{"formula": "La6SnBi", "sg": "P4/mmm", "xc": "DFT-r2SCAN", "worst-axis ρ0λ [×10⁻¹⁶ Ω m²]": 14.5}
{"formula": "Zr2InBi2", "sg": "P4/mbm, tetragonal", "xc": "r²SCAN+rVV10", "worst-axis ρ0λ [×10⁻¹⁶ Ω m²]": 32.5}
{"formula": "Ti3MoZn2", "sg": "P4/mmm, tetragonal", "xc": "DFT-r2SCAN", "worst-axis ρ0λ [×10⁻¹⁶ Ω m²]": 25.4}
{"formula": "LaPt3Si2", "sg": "C2/m, monoclinic", "xc": "DFT-r2SCAN", "worst-axis ρ0λ [×10⁻¹⁶ Ω m²]": 48.0}
{"formula": "Y3IrPd2In3", "sg": "P-62m", "xc": "DFT-r2SCAN", "worst-axis ρ0λ [×10⁻¹⁶ Ω m²]": 18.5}
{"formula": "La2Rh4Bi3Sb", "sg": "P-4m2", "xc": "DFT-r2SCAN", "worst-axis ρ0λ [×10⁻¹⁶ Ω m²]": 34.0, "transport spin polarisation [%]": 20}
{"formula": "Ba3Zn9Ga2", "sg": "Immm, orthorhombic", "xc": "DFT-r2SCAN", "worst-axis ρ0λ [×10⁻¹⁶ Ω m²]": 37.5}
{"formula": "Ti2TaNb2B6", "sg": "Cmmm, orthorhombic", "xc": "DFT-r2SCAN", "worst-axis ρ0λ [×10⁻¹⁶ Ω m²]": 30.2}